[r2SCAN] KNaNbCl₂Br₄ [Cm], 1 + 1 superlattice: mean K–neighbor distance (11 nearest neighbors) = 3.592 Å, mean Na–neighbor distance (11 nearest neighbors) = 3.568 Å